Computed values

compound, symmetry, case, observed, theory, remark, result
AcSCl, "F4̄3m, No. 216", "I replacing Cl (I_{Cl}), 1 in 16", -, DFT-PBEsol, -, computed largest spacing between adjacent energy levels near the Fermi level 3.146 eV; computed HOMO-LUMO energy gap ΔEHL 3.146 eV
ScAcO₃, "R3̄c, No. 167", "neutral Ac vacancy (V_{Ac}), 40-atom cell", -, r2SCAN+D3(BJ)-ATM, -, net spin magnetisation per cell 3 Bohr magnetons; largest single-site spin moment (m_max) 0.225 Bohr magnetons
D022 vanadium trialuminide, -, -, -, DFT (LDA), -, DOS within ~0.4 eV of EF 0.302 states/eV per atom
Au₄Y₃LaGe₄, "C2/m, No. 12", -, -, DFT-PBEsol, -, volume per atom 21.3 Å³ per atom
AgAuYCa, "F4̄3m, No. 216", "neutral Ag on the Au site (Ag_{Au}), 32-atom cell", -, SCAN+rVV10, -, DOS within ~0.4 eV of EF 0.623 states/eV per atom
Rh₂ThB₂C (100), "I4/mmm, No. 139", 3.8 Å film, -, DFT (r2SCAN), doubtful, DOS within ~0.2 eV of EF 0.366 states/eV per atom
Hf₃Ge₂, "P4/mbm, No. 127", "Au replacing Ge (Au_{Ge}), 1 in 12", -, optB86b-vdW, doubtful: it includes the strain energy of another functional's geometry, energy of substitution 0.98 eV
magnesium monoxide, "Ibam, No. 72", "F replacing O (F_{O}) (site 1 of 3), 1 in 24", "undoped MgO (rock-salt, Fm-3m): band gap = 8.0 eV (approximate value)", DFT (r2SCAN), -, computed largest spacing between adjacent energy levels near the Fermi level 3.657 eV; computed HOMO-LUMO energy gap ΔEHL 0.000 eV
In₄PAsBi₂, "Amm2, No. 38", -, -, PBEsol+D3, -, enthalpy of formation -0.01 eV atom⁻¹
NiPdCo₃ (112̄0), "R3m, No. 160", 8.9 Å film, -, EAM (force field), -, surface energy 1.96 J/m^2
CuMoO4-III, P-1, "(010) surface, 9.7 Å film", -, DFT (r2SCAN), not the ground state, IP 6.75 eV
SnNbY, "P4/nmm, No. 129", -, -, DFT (r2SCAN), -, length of lattice vector a 4.221 Å; lattice constant c 8.090 Å
InAl₃Mo₂Sc, "Fmm2, No. 42", -, -, DFT (r2SCAN), -, aggregate shear-wave velocity VS 3.770 km s⁻¹; Debye temperature from elastic constants 481.3 K
BaRuIrAs2, -, "(100) film, about 8 Å thick, with Co for the outermost Ru", -, DFT (r2SCAN), -, DOS within ~0.2 eV of EF 0.327 states/eV per atom; spin polarization near EF -16.69 %; largest single-site spin moment (m_max) 1.235 Bohr magnetons
Mo₃NbAs₆, "Cm, No. 8", "neutral As vacancy (V_{As}) (site 4 of 6), 30-atom cell", -, DFT (r2SCAN), -, average outward relaxation of the first-neighbor shell around the defect 0.006 Å; displacement d_max of the most displaced host atom 0.125 Å
Cu₂UBa₂S₅, "C2/m, No. 12", "neutral Ba vacancy (V_{Ba}), 30-atom cell", -, DFT-PBEsol, -, average outward relaxation of the first-neighbor shell around the defect 0.043 Å; displacement d_max of the most displaced host atom 0.199 Å